Simulation summary

Crystal  Symmetry  Case  Method  Remark  Result
La interstitial in a-SnO2  -  EF = E_CBM − Eg/2  HSE06 on r2SCAN geometries  not checked against measurements; a learned potential made the glass  equilibrium charge state 3 e
Co interstitial in a-Al2SiO5  -  EF = E_CBM − Eg/2  r2SCAN+rVV10 on r2SCAN geometries  not checked against measurements; a learned potential made the glass  equilibrium charge state 2 e
silicon  Fd-3m  Pd_i at the core of the undissociated screw dislocation, Burgers vector 1/2⟨110⟩, line along ⟨110⟩, core structure: glide set, reconstructed with a double period, one defect per 15.4 Å of line  HSE06 on r2SCAN geometries  not checked against measurements  most stable charge state at the dislocation core with the Fermi level at mid-gap 0.00 e; lowest-formation-energy charge state in the bulk crystal, EF at midgap 0.00 e
extra manganese atom in CH2-bridged organosilicate glass (SiCOH) with a CH2 bridge fraction of 0.25  -  EF = E_CBM − Eg/2  DD-PBE0 on r2SCAN geometries  not checked against measurements; the glass is a bond-switching model; no lower charge was tried  equilibrium charge state 1 e
aluminum nitride  P63mc  P substituting for N at a c-type threading screw dislocation (TSD), b = [0001], line direction [0001], lowest-energy core found, one defect every 10.0 Å along the line  HSE06 on r2SCAN geometries  not checked against measurements  most stable charge state at the dislocation core with the Fermi level at mid-gap 0.00 e; lowest-formation-energy charge state in the bulk crystal, EF at midgap 0.00 e; charge transition level ε(+2/0) at the dislocation core, relative to the bulk VBM 2.64 eV; ε(+2/+1) − E_VBM in the bulk 0.08 eV; ε(+1/0) − E_VBM in the bulk 0.91 eV
extra tungsten atom in amorphous hydrogenated silicon carbide (a-SiC:H) with H content of 42%  -  EF = E_CBM − Eg/2  DD-PBE0 on r2SCAN geometries  not checked against measurements; the glass is a bond-switching model; no lower charge was tried  equilibrium charge state 0.00 e
Zn interstitial in a-ZrSiO4  -  EF = E_CBM − Eg/2  r2SCAN+rVV10 on r2SCAN geometries  not checked against measurements; a learned potential made the glass  equilibrium charge state 2 e
Y interstitial in a-Zr2Al2O7  -  EF = E_CBM − Eg/2  PBEsol on r2SCAN geometries  not checked against measurements; a learned potential made the glass  equilibrium charge state 3 e
Rh interstitial in a-GeO2  -  EF = E_CBM − Eg/2  r2SCAN+rVV10 on r2SCAN geometries  not checked against measurements; a learned potential made the glass  equilibrium charge state 1 e
Ru interstitial in a-MgAl2O4  -  EF = E_CBM − Eg/2  PBEsol on r2SCAN geometries  not checked against measurements; a learned potential made the glass  equilibrium charge state 2 e
a-SiOC with 9% C and no H, with a single Sn interstitial  -  EF = E_CBM − Eg/2  DD-PBE0 on r2SCAN geometries  not checked against measurements; the glass is a bond-switching model; no lower charge was tried  equilibrium charge state 0.00 e
an extra Mo atom in amorphous ZrSiO4  -  Fermi level at mid-gap  HSE06 on r2SCAN geometries  not checked against measurements; a learned potential made the glass; a higher charge may be more stable  equilibrium charge state 3 e